r2SCAN+SOC gives the (10-11) surface of BaSi2 (P6/mmm) (14.5 Å film) (remark: doubtful: the reference from which the result counts may be unsound) a surface energy σ of 0.36 J m-2.

PBEsol predicts that the (112̄0) ordered Hg₀.₅Zn₀.₅Se₀.₅Te₀.₅ surface (P3m1) (10.7 Å thick film) has a surface energy σ of 0.14 J m-2.

PBEsol predicts that the (112̄0) Nb₃V₄Sn₂ surface (P3̄m1) (4.5 Å thick film) has a surface energy σ of 1.98 J m-2.

PBEsol predicts that the (100) Rh2O3(II)-type gallium oxide surface (14.7 Å thick film) (remark: doubtful: the cell isn't fully relaxed) has a surface energy σ of 1.23 J m-2.

MACE-MPA-0 (machine-learned potential) gives a (010)-oriented surface of Sr₂GeO₄ (strontium orthogermanate) (Fddd) (5.2 Å thick film) a surface energy σ of 0.59 J m-2.

HSE06 gives the (0001) Pd₃In surface (P6₃/mmc) (9.1 Å thick film) (remark: doubtful: it includes the strain energy of another functional's geometry) a surface energy σ of 1.25 J m-2.

r2SCAN+rVV10+SOC gives the (010) surface of Hf6CN5 (Cmmm) (6.8 Å film) (remark: doubtful: it includes the strain energy of another functional's geometry) a surface energy σ of 1.81 J m-2.

vdW-DF-C09 gives the (010) Cs₂NiPo₂ surface (Immm) (4.2 Å thick film) (remark: doubtful: it includes the strain energy of another functional's geometry) a surface energy σ of 0.50 J m-2.

PBEsol predicts that a (110)-oriented surface of YbB₆ (ytterbium hexaboride) (Pm3̄m) (11.6 Å thick film) has a surface energy σ of 3.26 J m-2.

HSE12 predicts that the (100) HgZn₂Te₃ surface (I4̄m2) (6.6 Å thick film) (remark: doubtful: it includes the strain energy of another functional's geometry) has a surface energy σ of 0.25 J m-2.

HISS+SOC predicts that the (101̄1) Na₂Li₂PbSb₂ surface (R3̄m) (8.4 Å thick film) (remark: doubtful: it includes the strain energy of another functional's geometry) has a surface energy σ of 0.45 J m-2.

SCAN+rVV10 predicts that the (0001) Mo₃InS₃ surface (P6₃/m) (6.6 Å thick film) (remark: doubtful: it includes the strain energy of another functional's geometry) has a surface energy σ of 1.18 J m-2.